Au₂Ge₂ScY in #156
functional: r2SCAN
volume per atom: 20 Å3/atom

B₂La₅N₆ in #12
functional: r²SCAN+rVV10
formation enthalpy: -1.6 eV atom⁻¹

H₃Ti in #223
functional: LDA
ρ: 3.90 g/cm³
density of states at the Fermi level: 0.30 per eV per atom

F₃FeK in #65
functional: r²SCAN+U
computed direct band gap: 3.25 eV

Cl₂SeZn₂ in #119
functional: r²SCAN+D4
minimum splitting between the top two valence bands near the VBM: 0.00 eV
lowest hole effective mass in any crystal direction: 0.50 m0
splitting between the top two valence bands at the VBM: 0.00 eV
mean in-plane effective mass of electrons m_e*: 0.23 m0

RhAuZn2 in P4/mmm
functional: r2SCAN
formation enthalpy: -0.4 eV atom⁻¹

Cu2IBr in Pnma
functional: r²SCAN+D4
formation enthalpy: -0.2 eV atom⁻¹

Be₂F₆KNa in #1
functional: r²SCAN+rVV10
computed direct band gap: 7.64 eV

Li4Ge3Te6 in C2
functional: r²SCAN+rVV10
ρ: 4.92 g/cm³
ΔE vs. competing phases: 41 meV/atom
cohesive energy (E_coh): 3.13 eV atom⁻¹

Hf3SiN in Cmcm
functional: r2SCAN
volume per atom: 16 Å3/atom

C₂PtTh₂ in #139
functional: r2SCAN
volume per atom: 18 Å3/atom

Br₃GaPb in #161
functional: r2SCAN
volume per atom: 37 Å3/atom